formula; system; functional; remark; O 1s binding energy shift without final-state effects, relative to the O average in the defect-free film [eV]; initial-state ΔBE(O 1s) vs. the same atom without the defect [eV]
amorphous InGaZnO4 of low density (4.75 g/cm³); "O atom (bonded to 2 Ga and 1 Zn; 3.61 Å from the defect) at an O vacancy holding one H (charge -1; as H on metal; the missing O was bonded to 2 In and 1 Zn; nearest metals In at 2.1 Å, In at 2.1 Å, Zn at 2.2 Å, Zn at 2.7 Å and Zn at 3.6 Å)"; r²SCAN; "not checked against measurements; a learned potential made the glass; metals trap two of the electrons, and in HSE06 such forms are almost never as stable as charge +1; without the cell's charged background, about 0.2 eV higher per unit of positive charge; with the core hole its sign may differ"; -0.18; 0.10